Calculated properties

formula & symmetry & functional & remark & mixing enthalpy with respect to P4/nmm TiVGe and P4/nmm TiZrGe [meV/atom] \\
\hline
Ti$_{4}$ZrV$_{3}$Ge$_{4}$ (titanium zirconium vanadium germanide) & I-42m, No. 121 & HSE12s+SOC & doubtful & 33.26 \\